DFT results

hydrogen interstitial near the interface between orthorhombic Hf$_{0.5}$Zr$_{0.5}$O$_{2}$(100) and amorphous SiO$_{2}$, 6.2 Å from interface 2 on the orthorhombic Hf$_{0.5}$Zr$_{0.5}$O$_{2}$ side, q = +1: bonded to 1 O, q = -1: bonded to 1 Hf and 1 Zr
functional: TASK
remark: one site in one model; a metastable level in HSE06; the H stays a proton, with its electrons on the stack's own atoms; the same calculation in HSE06 missed its lab check
trap energy above the o-Hf$_{0.5}$Zr$_{0.5}$O$_{2}$ valence band maximum, 0/-1 transition: 1.93 eV

an O vacancy near the interface of orthorhombic Hf0.5Zr0.5O2(100) on amorphous Al2O3, 3.9 Å into the amorphous Al2O3 from interface 2, at a site bonded to 3 Al
functional: HSE06
remark: one site in one model; a metastable level; not converged with the cell's size; this method missed its lab check
trap energy above the o-Hf$_{0.5}$Zr$_{0.5}$O$_{2}$ valence band maximum, +1/0 transition: 3.45 eV
thermodynamic (+1/0) charge-state transition level below the CB minimum of orthorhombic-phase Hf$_{0.5}$Zr$_{0.5}$O$_{2}$: 2.12 eV
Fermi level above the amorphous Al$_{2}$O$_{3}$ VBM at which charge states +1 and 0 have equal formation energy: 3.12 eV
E$_{C}$ − E$_{t}$ (+1/0, a-Al$_{2}$O$_{3}$): 2.32 eV